Computed values

| compound | space group | case | functional | remark | result |
|---|---|---|---|---|---|
| YMoO3 | Pnma | - | HSE06 hybrid DFT | not the ground state | ΔHf -2.7 eV atom⁻¹ |
| HfZr4TiN6 | P4mm | C on the N site (site 6 of 6), 1 of 24 replaced | HSE06 hybrid DFT | - | energy of substitution 1.3 eV |
| NaBH3 | P-1 | (110) surface, 11.2 Å film | DFT-LDA | doubtful: it includes the strain energy of another functional's geometry | surface formation energy 0.3 J m-2 |
| Cs2NpBr6 | Fm-3m | - | DFT (PBEsol) | - | largest single-site spin moment (m_max) 2.946 μB |
| Cs3Bi3S3Te2Se | Cm | - | r2SCAN meta-GGA | - | atomic volume 35 Å^3/atom |
| Cu2Bi2O2SSe | P4mm | - | rVV10 | - | lowest optical-branch frequency at the BZ center (negative for an imaginary mode) 40.83 cm^-1 |
| InGaAl2P4 | P-4m2 | neutral Al vacancy (site 1 of 3), 32-atom cell, from the pure elements | DFT (PBEsol) | - | defect formation energy 4.9 eV |
| Ru9Ir5 | P3m1 | Co on the Ru site (site 4 of 9), with 11.1% cobalt | DFT-LDA | doubtful | total spin magnetic moment of the cell 1.375 μB |
| NiAu4 | I4/m | - | DFT-LDA | - | DOS within ~0.2 eV of EF 0.494 states/eV per atom |
| CrMnSb2O8 | Cmmm | - | HSE06 hybrid DFT | not the ground state | calculated width of the largest electronic gap close to EF 2.003 eV; calculated HOMO-LUMO energy gap ΔEHL 2.003 eV; largest single-site spin moment (m_max) 3.771 μB |
| magnesium hafnate | R-3 | - | HSE06 hybrid DFT | - | ΔHf -3.3 eV atom⁻¹ |
| Chevrel-phase YMo6S8 | - | neutral vacancy on the S sublattice (next to 4 Mo), 30-site supercell | r2SCAN meta-GGA | - | mean radial displacement of the defect's first coordination shell (positive outward) 0.008 angstrom; maximum host-atom displacement 0.381 angstrom |